First-principles data

Y<sub>2</sub>RbCsO<sub>4</sub> in P-6m2, no. 187 / GGA-PBEsol (remark: without LO-TO splitting) / highest-frequency Γ mode without LO–TO splitting: 494 cm^-1
Sn<sub>2</sub>PtLaSi in I4mm, no. 107 / GGA-PBEsol (remark: without LO-TO splitting) / highest-frequency Γ mode without LO–TO splitting: 380 cm^-1
In<sub>2</sub>Au in Fm-3m, no. 225 / GGA-PBEsol (remark: without LO-TO splitting) / highest-frequency Γ mode without LO–TO splitting: 120 cm^-1
Y<sub>2</sub>BaSi<sub>6</sub> in R-3m, no. 166 / PET-OMat-S (machine-learned potential) (remark: without LO-TO splitting) / highest-frequency Γ mode without LO–TO splitting: 408 cm^-1
Nb<sub>7</sub>Ta in P4/mmm, no. 123 / HSE (remark: without LO-TO splitting) / highest-frequency Γ mode without LO–TO splitting: 212 cm^-1
hcp Au / GGA-PBEsol (remark: without LO-TO splitting) / highest-frequency Γ mode without LO–TO splitting: 145 cm^-1
arsenopyrite-type IrN<sub>2</sub>, +2.4% uniaxial strain along [010] / r²SCAN (remark: without LO-TO splitting) / highest-frequency Γ mode without LO–TO splitting: 873 cm^-1
LiAgIn2S4 in I-4, on the lattice of LiAgGa2S4 / r²SCAN (remark: without LO-TO splitting) / highest-frequency Γ mode without LO–TO splitting: 488 cm^-1
SnIn<sub>2</sub>ZnO<sub>6</sub> in R3, no. 146, -2.4% uniaxial strain along [0001] / r²SCAN (remark: without LO-TO splitting) / highest-frequency Γ mode without LO–TO splitting: 642 cm^-1
Sn<sub>4</sub>CuPd<sub>2</sub> in R-3m, no. 166, +0.8% biaxial strain in the (10-10) plane / MACE-MPA-0 (machine-learned potential) (remark: without LO-TO splitting) / highest-frequency Γ mode without LO–TO splitting: 187 cm^-1
TaWMo$_2$P$_4$ in Fmm2, orthorhombic / PET-OMat-S (machine-learned potential) (remark: without LO-TO splitting) / highest-frequency Γ mode without LO–TO splitting: 425 cm^-1
CaSrSb<sub>2</sub>O<sub>4</sub>Cl<sub>2</sub> in Amm2, no. 38 / HISS+SOC (remark: without LO-TO splitting) / highest-frequency Γ mode without LO–TO splitting: 652 cm^-1
SnScMg<sub>2</sub> in P4/mmm, no. 123, at 6 GPa / LDA (remark: without LO-TO splitting) / highest-frequency Γ mode without LO–TO splitting: 314 cm^-1
Pd<sub>2</sub>ZrO<sub>6</sub> in P-31m, no. 162, -1% uniaxial strain along [1-100] / r²SCAN (remark: without LO-TO splitting) / highest-frequency Γ mode without LO–TO splitting: 731 cm^-1
WV<sub>2</sub> in C2/m, no. 12 / GGA-PBEsol (remark: without LO-TO splitting) / highest-frequency Γ mode without LO–TO splitting: 288 cm^-1
Pb<sub>2</sub>SrO<sub>2</sub>Br<sub>2</sub> in C2/m, no. 12, on the lattice of SrPb2O2Cl2 / rVV10 (remark: without LO-TO splitting) / highest-frequency Γ mode without LO–TO splitting: 408 cm^-1
Hf<sub>4</sub>CN<sub>3</sub> in P4/mmm, no. 123 / MACE-MPA-0 (machine-learned potential) (remark: without LO-TO splitting) / highest-frequency Γ mode without LO–TO splitting: 517 cm^-1
BaGa2S2Se2 in Cccm / r²SCAN (remark: without LO-TO splitting) / highest-frequency Γ mode without LO–TO splitting: 373 cm^-1
Ir<sub>2</sub>ZrHfAs<sub>2</sub> in P-4m2, no. 115 / PBEsol+U (remark: without LO-TO splitting) / highest-frequency Γ mode without LO–TO splitting: 244 cm^-1
In4AlPAs4 in Imm2, +1% uniaxial strain along [100] / r²SCAN (remark: without LO-TO splitting) / highest-frequency Γ mode without LO–TO splitting: 349 cm^-1
Cu<sub>3</sub>Nb in Pm-3m, no. 221 / SevenNet-0 (machine-learned potential) (remark: without LO-TO splitting) / highest-frequency Γ mode without LO–TO splitting: 226 cm^-1
Al<sub>3</sub>P<sub>2</sub>As in Cm, no. 8 / GGA-PBEsol (remark: without LO-TO splitting) / highest-frequency Γ mode without LO–TO splitting: 434 cm^-1
HfAgCsF<sub>6</sub> in P312, no. 149, +2.25% shear strain between [1-100] and [11-20] / PET-OMat-S (machine-learned potential) (remark: without LO-TO splitting) / highest-frequency Γ mode without LO–TO splitting: 559 cm^-1
RuV<sub>2</sub> in P-3m1, no. 164 / GGA-PBEsol (remark: without LO-TO splitting) / highest-frequency Γ mode without LO–TO splitting: 289 cm^-1
Pd<sub>2</sub>SrGeP in I4mm, no. 107 / MACE-MPA-0 (machine-learned potential) (remark: without LO-TO splitting) / highest-frequency Γ mode without LO–TO splitting: 208 cm^-1
VNb<sub>2</sub>TaC<sub>4</sub> in P3m1, no. 156, on the lattice of TaNb2SiC4 / PET-OMat-S (machine-learned potential) (remark: without LO-TO splitting) / highest-frequency Γ mode without LO–TO splitting: 635 cm^-1
WC-type ZrTe, -0.75% uniaxial strain along [11-20] / CHGNet 0.3.0 (machine-learned potential) (remark: doubtful: it relaxed to a cell whose proportions differ from the given one's by over 8%; without LO-TO splitting) / highest-frequency Γ mode without LO–TO splitting: 153 cm^-1
InAl<sub>2</sub>Co<sub>4</sub>Mn in Pmmm, no. 47 / SevenNet-l3i5 (machine-learned potential) (remark: without LO-TO splitting) / highest-frequency Γ mode without LO–TO splitting: 299 cm^-1
Ni<sub>2</sub>PdCo<sub>2</sub> in C2/m, no. 12 / GGA-PBEsol (remark: without LO-TO splitting) / highest-frequency Γ mode without LO–TO splitting: 262 cm^-1
KNa2SbSeS3 in Cm / PET-OMAD-S+D3(BJ) (machine-learned potential) (remark: without LO-TO splitting) / highest-frequency Γ mode without LO–TO splitting: 374 cm^-1
Zn<sub>3</sub>Ir<sub>3</sub>Mg<sub>2</sub> in Amm2, no. 38 / PET-MAD-S 1.6 (machine-learned potential) (remark: without LO-TO splitting) / highest-frequency Γ mode without LO–TO splitting: 363 cm^-1
Ga4NP2As in I-42m, +1.8% shear strain between [110] and [001] / r²SCAN (remark: without LO-TO splitting) / highest-frequency Γ mode without LO–TO splitting: 547 cm^-1